NiAl₇ in C2/m by EAM (force field) => Voigt–Reuss–Hill shear modulus 36.31 GPa, Young's modulus (Voigt–Reuss–Hill average) 95.93 GPa, Poisson's ratio (Voigt–Reuss–Hill average) 0.321, longitudinal sound speed in the polycrystalline material 6.538 km/s, polycrystalline transverse sound velocity 3.358 km/s, elastic-constant Debye temperature TD 444.7 K
ZnMoN₂ in P6₃/mmc by DFT-r2SCAN (remark: without LO-TO splitting) => top zone-centre optical mode 739 cm-1
BiSbOS₂ in P4/nmm, -3% biaxial strain parallel to (001) by r2SCAN+D3(BJ) (remark: without LO-TO splitting) => top zone-centre optical mode 520 cm-1
Ba₃In₂As₃P in C2 by DFT-PBEsol (remark: without LO-TO splitting) => top zone-centre optical mode 295 cm-1
CoSb2-type iridium pernitride, +1.2% biaxial strain parallel to (010) by DFT-HSE06 => volume per atom 9 Å^3/atom
K₂AuBr₂Cl₂ in Cmmm, -1.5% (001) biaxial strain, out-of-plane dimension fixed by DFT-PBEsol => lowest ω_opt(Γ) (< 0 if imaginary) 50.84 cm-1
GaB2As2Sb in P3m1 by DFT (LDA) => directionally averaged hole effective mass (harmonic mean) 0.186 m_e
Cd₂Zn₄S₃Se₃ in P3m1, +1% biaxial strain parallel to (101̄0) by DFT-r2SCAN => lowest ω_opt(Γ) (< 0 if imaginary) 27.89 cm-1
RbTlCuAuI4 in C2, -1% uniaxial strain along [100] by HSE12s (remark: doubtful: the k-points may have missed a band edge, or a crossing of bands) => calculated energy band gap 3.9 eV
NaAgMgSnS₄ in I4̄ by vdW-DF3-opt2 => electron effective mass 0.24 m_e
Ga2Al2As3Sb in C2 by GFN1-xTB (tight binding) (remark: without LO-TO splitting) => top zone-centre optical mode 339 cm-1
CdScAu₂Si₂ in P6̄m2 by DFT-HSE06 (remark: without LO-TO splitting) => top zone-centre optical mode 333 cm-1
Ta₂Al₃Sn in Fmmm by DFT-PBEsol => N(E) within ~0.2 eV of EF 0.337 states/eV per atom
Zr₂CO in R3m by DFT-r2SCAN => ρλ along the c-axis 71.04 10⁻¹⁶ Ω m²
Ti₃Mn in Immm by MACE-MPA-0 (machine-learned potential) (remark: without LO-TO splitting) => top zone-centre optical mode 226 cm-1
Ba2ZnCdSn2 in C2/m by DFT-PBEsol (remark: doubtful: the cell and its end members may not have kept one structure) => formation energy referenced to the P63/mmc phases of BaZnSn and BaCdSn 4.771 meV/atom